DFT results

1. GeSiCSn (space group Pmm2): r²SCAN enthalpy of formation 0.44 eV atom⁻¹
2. LaIBr (space group P63mc): PBE+D3(BJ) energy relative to the P-6m2 ordering -1.363 meV atom⁻¹